DFT results

Calculations on a two-dimensional crystal of monoclinic MnRhSe4 (P2/m) (1 layer) with MS0 (remark: doubtful: it includes the strain energy of another functional's geometry) yield a ΔEf of -0.49 eV atom⁻¹.